Calculated properties

When an O atom (neighbours Zn at 1.88 Å (which has 4 O), Zn at 1.99 Å (4 O), Zn at 2.03 Å (4 O), Zn at 2.09 Å (4 O); 3.8 Å from the defect) at an O vacancy (charge 0; the missing O was bonded to 2 Ga and 2 Zn; nearest metals Ga at 1.4 Å, Ga at 1.6 Å, Zn at 2.1 Å, Zn at 2.5 Å and Zn at 3.3 Å) in In-Ga-Zn oxide (amorphous, 1:3:6 metal atomic ratio) (convolved with a 1 eV broadening function, energies calibrated on the observed peak of ZnO) is calculated with r2SCAN with half a core hole (remark: such values missed their lab check; a learned potential made the glass), the O K-edge absorption onset at a cross section of 0.25 Mb is 531.87 eV, the center of mass of the O K-edge XAS spectrum between 528 and 548 eV is 538.84 eV, the 1st peak energy in O K-XANES (of 2 peaks) is 536.8 eV and the O K-edge absorption peak energy (2nd of 2 peaks) is 542.1 eV.

We ran r2SCAN with a full core hole on an O atom (neighbours Zn at 1.91 Å (which has 4 O), Zn at 2.06 Å (5 O), In at 2.15 Å (5 O), In at 2.35 Å (6 O); 1.79 Å from the defect) at an O vacancy (charge +2; the missing O was bonded to 1 In, 1 Ga and 1 Zn; nearest metals In at 2.1 Å, Ga at 2.3 Å, Zn at 2.4 Å, In at 3.0 Å and In at 3.4 Å) in InGaZnO4 with an amorphous structure (convolved with a 1 eV broadening function, energies calibrated on the observed peak of ZnO) (remark: such values missed their lab check; a learned potential made the glass) and found that its O K-edge absorption onset at a cross section of 0.25 Mb is 531.54 eV, its center of mass of the O K-edge XAS spectrum between 528 and 548 eV is 538.15 eV, its 1st peak energy in O K-XANES (of 3 peaks) is 533.8 eV, its O K-edge absorption peak energy (2nd of 3 peaks) is 537.4 eV and its photon energy at the 3rd of 3 O K-edge absorption maxima is 541.9 eV.

We ran r2SCAN with half a core hole on an O atom (of a hydroxyl; neighbours Zn at 1.94 Å (which has 4 O), Ga at 1.96 Å (5 O), Zn at 2.23 Å (5 O); H at 0.978 Å; 0.98 Å from the defect) at interstitial H (charge +1; as a hydroxyl; nearest metals Ga at 2.3 Å, Zn at 2.4 Å, Ga at 2.5 Å, Zn at 2.7 Å and Ga at 2.9 Å) in In-Ga-Zn oxide (amorphous, 1:2:1 metal atomic ratio) (convolved with a 1 eV broadening function, energies calibrated on the observed peak of ZnO) (remark: such values missed their lab check; a learned potential made the glass) and found that its O K-edge absorption onset at a cross section of 0.25 Mb is 534.55 eV, its center of mass of the O K-edge XAS spectrum between 528 and 548 eV is 540.34 eV, its 1st peak energy in O K-XANES (of 2 peaks) is 538.3 eV and its O K-edge absorption peak energy (2nd of 2 peaks) is 544.0 eV.

When an O atom (of a hydroxyl; neighbours Zn at 2.08 Å (which has 4 O), In at 2.18 Å (5 O), In at 2.35 Å (6 O); H at 0.985 Å; 0.99 Å from the defect) at interstitial H (charge +1; as a hydroxyl; nearest metals In at 2.5 Å, In at 2.7 Å, Zn at 2.7 Å, In at 2.9 Å and In at 3.1 Å) in In-Ga-Zn oxide (amorphous, 10:1:1 metal atomic ratio) (convolved with a 1 eV broadening function, energies calibrated on the observed peak of ZnO) is calculated with r2SCAN with a full core hole (remark: such values missed their lab check; a learned potential made the glass), the O K-edge absorption onset at a cross section of 0.25 Mb is 533.60 eV, the center of mass of the O K-edge XAS spectrum between 528 and 548 eV is 539.09 eV, the 1st peak energy in O K-XANES (of 2 peaks) is 536.9 eV and the O K-edge absorption peak energy (2nd of 2 peaks) is 541.2 eV.

When the O atom (of those within 4 Å) whose 1s level changes most at an O vacancy (charge 0) in In-Ga-Zn oxide (amorphous, 2:1:1 metal atomic ratio) is calculated with r2SCAN with a full core hole (remark: such values missed their lab check; a learned potential made the glass; some sites may ionize in a larger cell; some sites include a lasting rearrangement of the glass), the arithmetic mean of the oxygen K-edge onsets of 16 sites (defined at 0.25 Mb, 1 eV spectral broadening, energy axis calibrated with the measured ZnO peak) is 531.40 eV, the onset energy E_onset of the O K absorption edge at 0.25 Mb (smallest of 16 site values, 1 eV broadening, calibrated against the measured ZnO peak) is 530.51 eV, the maximum O K-edge absorption onset over 16 sites (cross-section threshold 0.25 Mb, 1 eV broadening, calibrated to the measured ZnO peak) is 532.10 eV, the variability (1 SD) of the O K-edge absorption threshold across 16 sites is 0.39 eV, the ⟨E_onset⟩ of O K-edge XAS over the 3 sites bound to 2 In and 1 Ga (σ = 0.25 Mb, 1 eV smearing, energy scale set by the measured ZnO peak) is 531.64 eV and the ⟨E_onset⟩ of O K-edge XAS over the 4 sites bound to 2 In and 1 Zn (σ = 0.25 Mb, 1 eV smearing, energy scale set by the measured ZnO peak) is 530.98 eV.

When a hydroxyl's O at interstitial H (charge +1) in amorphous In2O3 is calculated with r2SCAN with half a core hole (remark: such values missed their lab check; a learned potential made the glass; some sites aren't minima in HSE06; some sites include a lasting rearrangement of the glass), the arithmetic mean of the oxygen K-edge onsets of 16 sites (defined at 0.25 Mb, 1 eV spectral broadening, energy axis calibrated with the measured ZnO peak) is 533.15 eV, the onset energy E_onset of the O K absorption edge at 0.25 Mb (smallest of 16 site values, 1 eV broadening, calibrated against the measured ZnO peak) is 532.44 eV, the maximum O K-edge absorption onset over 16 sites (cross-section threshold 0.25 Mb, 1 eV broadening, calibrated to the measured ZnO peak) is 533.97 eV, the variability (1 SD) of the O K-edge absorption threshold across 16 sites is 0.43 eV, the ⟨E_onset⟩ of the O K edge (mean of 4 sites coordinated to 2 In, σ_abs = 0.25 Mb, broadening 1 eV, aligned to exp. ZnO peak) is 532.72 eV and the ⟨E_onset⟩ of the O K edge (mean of 11 sites coordinated to 3 In, σ_abs = 0.25 Mb, broadening 1 eV, aligned to exp. ZnO peak) is 533.29 eV.

We ran r2SCAN with a full core hole on an O atom (neighbours Ga at 1.82 Å (which has 4 O), Zn at 1.88 Å (4 O), In at 2.13 Å (6 O)) in In-Ga-Zn oxide (amorphous, 2:1:2 metal atomic ratio) (pristine, quenched model 2, 1 eV broadening, energies calibrated against the measured ZnO peak) (remark: such values missed their lab check; a learned potential made the glass) and found that its O K-edge absorption onset at a cross section of 0.25 Mb is 532.39 eV, its center of mass of the O K-edge XAS spectrum between 528 and 548 eV is 538.70 eV, its 1st peak energy in O K-XANES (of 2 peaks) is 534.4 eV and its O K-edge absorption peak energy (2nd of 2 peaks) is 536.7 eV.

When an O atom (neighbours Zn at 1.93 Å (which has 4 O), In at 2.18 Å (5 O), In at 2.21 Å (6 O), In at 2.30 Å (5 O)) in a-InZnO (In:Zn = 1:1) (pristine, quenched model 1, 1 eV broadening, energies calibrated against the measured ZnO peak) is calculated with LAK with a full core hole on r2SCAN geometries (remark: such values missed their lab check; a learned potential made the glass), the O K-edge absorption onset at a cross section of 0.25 Mb is 531.70 eV, the center of mass of the O K-edge XAS spectrum between 528 and 548 eV is 538.15 eV, the 1st peak energy in O K-XANES (of 4 peaks) is 533.2 eV, the O K-edge absorption peak energy (2nd of 4 peaks) is 535.6 eV, the photon energy at the 3rd of 4 O K-edge absorption maxima is 538.0 eV and the O K-edge XANES peak energy (peak 4 of 4) is 541.6 eV.

We ran LAK with a full core hole on r2SCAN geometries on an O atom (neighbours Ga at 1.87 Å (which has 4 O), In at 2.17 Å (5 O), In at 2.21 Å (6 O); 2.96 Å from the defect) at an O vacancy (charge 0; the missing O was bonded to 1 In, 1 Ga and 2 Zn; nearest metals Ga at 1.7 Å, Zn at 1.8 Å, Zn at 1.9 Å, In at 2.6 Å and Ga at 3.3 Å) in In-Ga-Zn oxide (amorphous, 3:1:2 metal atomic ratio) (convolved with a 1 eV broadening function, energies calibrated on the observed peak of ZnO) (remark: such values missed their lab check; a learned potential made the glass) and found that its O K-edge absorption onset at a cross section of 0.25 Mb is 531.52 eV, its center of mass of the O K-edge XAS spectrum between 528 and 548 eV is 538.29 eV, its 1st peak energy in O K-XANES (of 2 peaks) is 534.2 eV and its O K-edge absorption peak energy (2nd of 2 peaks) is 537.6 eV.

When an O atom (neighbours Ga at 1.90 Å (which has 4 O), Ga at 1.92 Å (5 O), In at 2.07 Å (5 O)) in a-InGaO (In:Ga = 1:1) (pristine, quenched model 1, 1 eV broadening, energies calibrated against the measured ZnO peak) is calculated with r2SCAN with a full core hole (remark: such values missed their lab check; a learned potential made the glass), the O K-edge absorption onset at a cross section of 0.25 Mb is 531.68 eV, the center of mass of the O K-edge XAS spectrum between 528 and 548 eV is 538.79 eV, the 1st peak energy in O K-XANES (of 3 peaks) is 534.2 eV, the O K-edge absorption peak energy (2nd of 3 peaks) is 538.4 eV and the photon energy at the 3rd of 3 O K-edge absorption maxima is 544.8 eV.

When an O atom (neighbours Zn at 1.95 Å (which has 4 O), Zn at 2.00 Å (4 O), Zn at 2.02 Å (4 O), Zn at 2.12 Å (3 O); 3.7 Å from the defect) at an O vacancy (charge 0; the missing O was bonded to 2 In and 2 Zn; nearest metals In at 1.4 Å, Zn at 2.1 Å, In at 2.7 Å, Zn at 3.2 Å and Zn at 3.3 Å) in a-InZnO (In:Zn = 1:3) (convolved with a 1 eV broadening function, energies calibrated on the observed peak of ZnO) is calculated with r2SCAN with a full core hole (remark: such values missed their lab check; a learned potential made the glass; includes a lasting rearrangement of the glass), the O K-edge absorption onset at a cross section of 0.25 Mb is 531.87 eV, the center of mass of the O K-edge XAS spectrum between 528 and 548 eV is 538.18 eV, the 1st peak energy in O K-XANES (of 2 peaks) is 535.6 eV and the O K-edge absorption peak energy (2nd of 2 peaks) is 543.6 eV.

We ran r2SCAN with half a core hole on an O atom (neighbours Zn at 1.93 Å (which has 4 O), Zn at 1.94 Å (4 O), Zn at 1.97 Å (4 O), Zn at 2.08 Å (5 O)) in amorphous In-Ga-Zn oxide (In:Ga:Zn = 1:1:4) (defect-free, quenched sample 1, 1 eV broadening, energy scale calibrated to ZnO's measured peak) (remark: such values missed their lab check; a learned potential made the glass) and found that its O K-edge absorption onset at a cross section of 0.25 Mb is 532.13 eV, its center of mass of the O K-edge XAS spectrum between 528 and 548 eV is 539.04 eV, its 1st peak energy in O K-XANES (of 4 peaks) is 535.7 eV, its O K-edge absorption peak energy (2nd of 4 peaks) is 538.7 eV, its photon energy at the 3rd of 4 O K-edge absorption maxima is 544.7 eV and its O K-edge XANES peak energy (peak 4 of 4) is 546.8 eV.

We ran r2SCAN with half a core hole on an O atom (neighbours Ga at 1.83 Å (which has 4 O), Ga at 1.83 Å (5 O), Zn at 1.89 Å (4 O)) in amorphous In-Ga-Zn oxide (In:Ga:Zn = 1:3:2) (defect-free, quenched sample 4, 1 eV broadening, energy scale calibrated to ZnO's measured peak) (remark: such values missed their lab check; a learned potential made the glass) and found that its O K-edge absorption onset at a cross section of 0.25 Mb is 533.43 eV, its center of mass of the O K-edge XAS spectrum between 528 and 548 eV is 539.29 eV, its 1st peak energy in O K-XANES (of 2 peaks) is 536.1 eV and its O K-edge absorption peak energy (2nd of 2 peaks) is 539.2 eV.

We ran r2SCAN with half a core hole on an O atom (neighbours Ga at 1.84 Å (which has 4 O), Zn at 1.99 Å (4 O), In at 2.22 Å (6 O), In at 2.61 Å (5 O)) in In-Ga-Zn oxide (amorphous, 4:2:3 metal atomic ratio) (pristine, quenched model 2, 1 eV broadening, energies calibrated against the measured ZnO peak) (remark: such values missed their lab check; a learned potential made the glass) and found that its O K-edge absorption onset at a cross section of 0.25 Mb is 532.16 eV, its center of mass of the O K-edge XAS spectrum between 528 and 548 eV is 538.39 eV, its 1st peak energy in O K-XANES (of 2 peaks) is 534.2 eV and its O K-edge absorption peak energy (2nd of 2 peaks) is 536.6 eV.

When an O atom (of a hydroxyl; neighbours Zn at 1.92 Å (which has 4 O), Zn at 2.01 Å (4 O), In at 2.45 Å (6 O); H at 0.988 Å; 0.99 Å from the defect) at interstitial H (charge +1; as a hydroxyl; nearest metals Zn at 2.3 Å, Zn at 2.5 Å, Ga at 2.5 Å, In at 2.9 Å and Ga at 3.0 Å) in In-Ga-Zn oxide (amorphous, 1:1:2 metal atomic ratio) (convolved with a 1 eV broadening function, energies calibrated on the observed peak of ZnO) is calculated with r2SCAN with a full core hole (remark: such values missed their lab check; a learned potential made the glass), the O K-edge absorption onset at a cross section of 0.25 Mb is 533.91 eV, the center of mass of the O K-edge XAS spectrum between 528 and 548 eV is 539.45 eV, the 1st peak energy in O K-XANES (of 2 peaks) is 539.0 eV and the O K-edge absorption peak energy (2nd of 2 peaks) is 546.7 eV.

We ran r2SCAN with a full core hole on an O atom (neighbours Ga at 1.84 Å (which has 4 O), Ga at 1.86 Å (4 O), Ga at 1.91 Å (5 O)) in Ga2O3 with an amorphous structure (pristine, quenched model 1, 1 eV broadening, energies calibrated against the measured ZnO peak) (remark: such values missed their lab check; a learned potential made the glass) and found that its O K-edge absorption onset at a cross section of 0.25 Mb is 532.96 eV, its center of mass of the O K-edge XAS spectrum between 528 and 548 eV is 538.85 eV, its 1st peak energy in O K-XANES (of 2 peaks) is 535.5 eV and its O K-edge absorption peak energy (2nd of 2 peaks) is 539.2 eV.

When an O atom (neighbours Zn at 1.95 Å (which has 4 O), Zn at 1.96 Å (4 O), Zn at 2.05 Å (4 O), In at 2.23 Å (6 O); 2.9 Å from the defect) at an O vacancy (charge +2; the missing O was bonded to 2 In and 2 Zn; nearest metals In at 2.0 Å, Zn at 2.3 Å, Zn at 2.3 Å, In at 3.0 Å and Zn at 3.4 Å) in In-Ga-Zn oxide (amorphous, 3:1:1 metal atomic ratio) (convolved with a 1 eV broadening function, energies calibrated on the observed peak of ZnO) is calculated with r2SCAN with a full core hole (remark: such values missed their lab check; a learned potential made the glass; includes a lasting rearrangement of the glass), the O K-edge absorption onset at a cross section of 0.25 Mb is 532.06 eV, the center of mass of the O K-edge XAS spectrum between 528 and 548 eV is 538.50 eV, the 1st peak energy in O K-XANES (of 4 peaks) is 534.6 eV, the O K-edge absorption peak energy (2nd of 4 peaks) is 538.1 eV, the photon energy at the 3rd of 4 O K-edge absorption maxima is 541.4 eV and the O K-edge XANES peak energy (peak 4 of 4) is 544.4 eV.